{"formula": "GeGaSbSe", "sg": "P3m1", "xc": "PET-OMat-S+D3(BJ) (machine-learned potential)", "frequency of the lowest Γ-point optical mode (negative values denote imaginary frequencies) [1/cm]": 46.71}
{"formula": "CuAl₂Ti₃", "sg": "P3̄m1, #164", "xc": "MACE-MPA-0 (machine-learned potential)", "frequency of the lowest Γ-point optical mode (negative values denote imaginary frequencies) [1/cm]": -70.50}
{"formula": "SnCd₆SSe₆", "sg": "R3m, #160", "xc": "r²SCAN", "frequency of the lowest Γ-point optical mode (negative values denote imaginary frequencies) [1/cm]": 30.05}
{"formula": "SnHgSe", "sg": "P3m1, #156", "xc": "LDA", "frequency of the lowest Γ-point optical mode (negative values denote imaginary frequencies) [1/cm]": 84.28}
{"formula": "ordered PbHf₀.₅Ti₀.₅O₃", "sg": "Fm3̄m, #225", "xc": "MACE-MPA-0+D3(BJ) (machine-learned potential)", "frequency of the lowest Γ-point optical mode (negative values denote imaginary frequencies) [1/cm]": -129.6}
{"formula": "VIr2Co", "sg": "Pmmn", "xc": "PET-OMat-S (machine-learned potential)", "frequency of the lowest Γ-point optical mode (negative values denote imaginary frequencies) [1/cm]": 100.0}
{"formula": "C₁₄H₂₄CoN₂O₁₅As₄", "sg": "C2/c, #15", "xc": "rVV10", "frequency of the lowest Γ-point optical mode (negative values denote imaginary frequencies) [1/cm]": 24.29}
{"formula": "WCs₄O₅", "sg": "I4, #79", "xc": "PBEsol", "frequency of the lowest Γ-point optical mode (negative values denote imaginary frequencies) [1/cm]": -67.43, "average high-frequency dielectric constant": 3.458, "static refractive index n(0) averaged over directions": 1.859, "birefringence Δn (ne − no)": -0.118}
{"formula": "YMg₂SbO₆", "sg": "R3, #146", "xc": "SevenNet-0 (machine-learned potential)", "frequency of the lowest Γ-point optical mode (negative values denote imaginary frequencies) [1/cm]": 165.9}
{"formula": "Ag3CuTl4Te8", "sg": "P-4", "xc": "PET-OMat-S+D3(BJ) (machine-learned potential)", "frequency of the lowest Γ-point optical mode (negative values denote imaginary frequencies) [1/cm]": 21.25}
{"formula": "Mn3Cd11", "sg": "C2/m", "xc": "SevenNet-l3i5 (machine-learned potential)", "frequency of the lowest Γ-point optical mode (negative values denote imaginary frequencies) [1/cm]": 27.73}
{"formula": "VK₃Te₄", "sg": "I4̄3m, #217", "xc": "LDA", "frequency of the lowest Γ-point optical mode (negative values denote imaginary frequencies) [1/cm]": 46.89}
{"formula": "PtSc₆Se₂", "sg": "P6̄2m, #189", "xc": "PET-OMAD-S (machine-learned potential)", "frequency of the lowest Γ-point optical mode (negative values denote imaginary frequencies) [1/cm]": 67.96}
{"formula": "Al₃Fe₅", "sg": "Cmmm, #65", "xc": "PET-OMat-S (machine-learned potential)", "frequency of the lowest Γ-point optical mode (negative values denote imaginary frequencies) [1/cm]": 109.5}
{"formula": "AlCr₂ScO₆", "sg": "R3, #146", "xc": "r²SCAN", "frequency of the lowest Γ-point optical mode (negative values denote imaginary frequencies) [1/cm]": 234.8}
{"formula": "Ga₄Ir₂Sc", "sg": "R3̄m, #166", "xc": "MACE-MPA-0 (machine-learned potential)", "frequency of the lowest Γ-point optical mode (negative values denote imaginary frequencies) [1/cm]": 64.10}
{"formula": "PdNb₃", "sg": "Pm3̄n, #223", "xc": "PBEsol", "frequency of the lowest Γ-point optical mode (negative values denote imaginary frequencies) [1/cm]": 82.64}
{"formula": "HgV", "sg": "R3̄m, #166", "xc": "MACE-MPA-0 (machine-learned potential)", "remark": "not the ground state", "frequency of the lowest Γ-point optical mode (negative values denote imaginary frequencies) [1/cm]": 103.5}
{"formula": "ordered MgZr₀.₅Hf₀.₅N₂", "sg": "P2/m, #10", "xc": "PET-OMat-S (machine-learned potential)", "frequency of the lowest Γ-point optical mode (negative values denote imaginary frequencies) [1/cm]": 102.5}
{"formula": "AlLaPAs", "sg": "Cm, #8", "xc": "PET-OMat-S+D3(BJ) (machine-learned potential)", "frequency of the lowest Γ-point optical mode (negative values denote imaginary frequencies) [1/cm]": 61.31}
{"formula": "C₄₆H₅₄Si₂", "sg": "P1̄, #2", "xc": "r2SCAN+D3(BJ)", "remark": "doubtful: the cell isn't fully relaxed", "frequency of the lowest Γ-point optical mode (negative values denote imaginary frequencies) [1/cm]": 28.43}
{"formula": "TaVS₄", "sg": "P2/c, #13", "xc": "PBEsol", "frequency of the lowest Γ-point optical mode (negative values denote imaginary frequencies) [1/cm]": 57.04}
{"formula": "Rh₃Ti₅", "sg": "Im3̄m, #229", "xc": "PBEsol", "frequency of the lowest Γ-point optical mode (negative values denote imaginary frequencies) [1/cm]": 124.3}
{"formula": "TiW₂SiC₄", "sg": "P3m1, #156", "xc": "PBEsol", "frequency of the lowest Γ-point optical mode (negative values denote imaginary frequencies) [1/cm]": 62.62}